We ran PET-MAD-S 1.6 (machine-learned potential) on Pt<sub>3</sub>AgCu<sub>4</sub> (Pmm2, orthorhombic) (-1% uniaxial strain along [010]) and found that its energy relative to the unstrained cell is 0.324 meV/atom and its uniaxial stress, positive in tension is -0.750 GPa.
We ran MACE-MPA-0 (machine-learned potential) on YGeTeO6 (P312) and found that its elastic constant C44 is 68.25 GPa, its Poisson's ratio (Hill average) is 0.301, its longitudinal speed of sound in a polycrystal is 6.189 km/s, its transverse speed of sound in a polycrystal is 3.300 km/s and its elastic Debye temperature is 466.7 K.
We ran HSEsol on La<sub>2</sub>BiTe (Pmmm, orthorhombic) (remark: doubtful: it includes the strain energy of another functional's geometry) and found that its energy relative to the I41/amd order is 0.767 meV/atom.
We ran PET-OMat-S (machine-learned potential) on NiGe<sub>2</sub>P<sub>3</sub> (Cm, monoclinic) and found that its volume is 19.0 Å³ per atom.
We ran mBJ on lead zirconium oxide (P2<sub>1</sub>/m, monoclinic) (-1.2% uniaxial strain along [010]) and found that its calculated smallest direct gap is 3.930 eV.
We ran PET-OMat-S (machine-learned potential) on CsSbN<sub>2</sub> (Fd-3m, cubic) and found that its energy of formation is 0.40 eV per atom.
We ran Stillinger-Weber (force field) on ordered Cd<sub>0.4</sub>Hg<sub>0.4</sub>Zn<sub>0.2</sub>Se (I-4m2, tetragonal) (remark: without LO-TO splitting) and found that its top optical phonon is 306 cm⁻¹.
We ran PBEsol on Rb2SrZn2S4 (C2/m) and found that its mean electron mass is 0.27 electron masses.
When BiF3 (P63/mmc) (at 5 GPa) is calculated with r2SCAN, the median energy of the optical transitions is 8.505 eV.
When CuMoF6 (R-3) is calculated with r2SCAN, the volume is 12.7 Å³ per atom.
We ran PET-OMat-S+D3(BJ) (machine-learned potential) on NaGaSe2 (Ibam) and found that its bulk modulus is 33 GPa.
We ran LDA on ordered Cu<sub>4</sub>Sn<sub>0.5</sub>Ge<sub>0.5</sub> (P422, tetragonal) (+1% uniaxial strain along [110]) and found that its density of states within about 0.2 eV of the Fermi level is 0.274 states/eV per atom.